rock-salt GdBi by r2SCAN+rVV10 => ⟨V$_{Bader}$⟩(Gd) 20.0 Å3, ⟨V$_{Bader}$⟩(Bi) 43.9 Å3
C$_{16}$H$_{20}$INO$_{2}$ (P-1) by r2SCAN+rVV10 => formation enthalpy -0.2 eV/atom
Cs$_{2}$TiTe$_{3}$ (Cmcm) by hybrid DFT (HSE06) => calculated band gap 1.2 eV
AmBrCl$_{2}$ (Pm) by r2SCAN+rVV10 => electron density-of-states effective mass 16 m₀, N$_{c}$ at 300 K 1.6e+21 cm^-3, separation between the lowest conduction band and the next one of the same spin 0.00 eV, energy distance to the bottom of the conduction band of opposite spin 2.67 eV, hole effective mass 7.3 m₀, m*$_{DOS}$,h 5.5 m₀